Simulation summary

clean Si(001)-2×1 with −1.5% in-plane biaxial strain, reaction SiHCl3(g) → SiHCl2* + Cl* (dissociative adsorption; the two halves go to the two atoms of one dimer) at whichever two nearby dimer atoms give the lowest path (bare Si and bare Si), 2.29 nm² simulation cell / HSE06-D3(BJ)//r2SCAN+rVV10 (remark: not checked against measurements) / energy of adsorption before reaction, with negative values for bound states -0.56 eV / E(product) − E(separated reactants) -2.65 eV